First-principles data

## cubic LaZn(110)/orthorhombic Ba₂ZnBi₂(011) interface
r²SCAN+rVV10 results
shortest interatomic distance across the interface: 2.57 angstrom
interface dipole (ID): 0.137 eV

## tetragonal HgI₂(001)/tetragonal CdSnAs₂(110) interface, lattice match 2
r²SCAN+rVV10 results
work of separation: 0.359 J m⁻²
shortest interatomic distance across the interface: 2.49 angstrom
interface dipole (ID): -0.165 eV

## Cr(110) coating on CaO(110) (rock salt type)
r²SCAN+rVV10 results
vertical distance across the interface: 2.10 angstrom

## Ti2GeC MAX phase in P63/mmc, (10-11) surface
r2SCAN meta-GGA results
γ_surf: 2.09 J m⁻²

## HfNbS₄ in bilayer form
r²SCAN+rVV10 results
interfacial normal stiffness: 71.3 GPa/nm
interfacial shear stiffness: 21.3 GPa/nm
vdW gap between facing atomic planes: 2.93 angstrom

## bilayer with CaFI on top of arsenene
r²SCAN+rVV10 with HSE06 band edges results
remark: this method failed a lab check: barrier for holes
E_v(arsenene) - E_v(CaFI): 1.40 eV

## tetragonal ZrO₂(001)/cubic Mg₃NF₃(100) interface
r²SCAN+rVV10 results
work of separation: 1.03 J m⁻²
shortest interatomic distance across the interface: 2.01 angstrom
interface dipole (ID): 0.532 eV

## P21/c Sr2B2O5(001) on F-43m AlP(110)
r²SCAN+rVV10 with HSE06 band edges results
E_v(Sr₂B₂O₅) - E_v(AlP): -3.88 eV
E_c(Sr₂B₂O₅) - E_c(AlP): 0.0227 eV

## orthorhombic SrH₂(011)/zinc-blende ZnTe(110) interface
r²SCAN+rVV10 results
work of separation: 0.849 J m⁻²
shortest interatomic distance across the interface: 1.64 angstrom
interface dipole (ID): -0.930 eV

## NiGa/ZnS(001) contact
r2SCAN meta-GGA results
interface energy: 0.969 J m⁻²

## Fm-3m LaMg3(100) on P4/nmm SrHCl(001)
r²SCAN+rVV10 results
shortest interatomic distance across the interface: 2.93 angstrom
interface dipole (ID): 0.415 eV

## fcc Pt(100)/tetragonal BaTe₂(100) interface
r²SCAN+rVV10 results
shortest interatomic distance across the interface: 2.50 angstrom
interface dipole (ID): 1.32 eV

## I41/amd TbPO4(110) on Cm ScAl3N4(010) [wurtzite (11-20)]
r²SCAN+rVV10 with HSE06 band edges results
remark: 4f levels left out
E_v(TbPO₄) - E_v(ScAl₃N₄): -3.12 eV
E_c(TbPO₄) - E_c(ScAl₃N₄): -0.251 eV

## bilayer with ZrSe₂ on top of PtSSe
r²SCAN+rVV10 results
E_b: 14.6 meV Å⁻²
d_interlayer: 3.43 angstrom
interfacial dipole shift: 0.0846 eV

## cubic Th₃P₄(110)/chalcopyrite CuAlTe₂(110) interface
r²SCAN+rVV10 results
work of separation: 1.12 J m⁻²
shortest interatomic distance across the interface: 2.30 angstrom
interface dipole (ID): -0.510 eV

## F-43m BN(100) on Pmc21 ScAlN2(010) [wurtzite (10-10)]
r²SCAN+rVV10 results
work of separation: 3.36 J m⁻²
shortest interatomic distance across the interface: 1.46 angstrom
interface dipole (ID): 2.86 eV